| Formula | Symmetry | System | Method | Result |
|---|---|---|---|---|
| Ca2SiS4 | Pnma | - | r²SCAN | net magnetization 0.00 μB/atom |
| Cr2Li2O7 | P-1 | - | r2SCAN+rVV10 | G 24 GPa; E-modulus 61 GPa |
| Hg2Ag2SiSe3S2 | C2 | - | r²SCAN | V/N 24.9 A^3/atom |
| InRuLaH2 | P63/mmc | (10-13) face | r²SCAN | E_vac − EF 3.12 eV |